DFT (r2SCAN) gives hexagonal Lu2MoN2O2 in P-6m2 (pressurized to 2.5 GPa) a density of states within about 0.2 eV of the Fermi level of 0.175 states/eV per atom and a largest spin moment on one atom of 0.575 μB.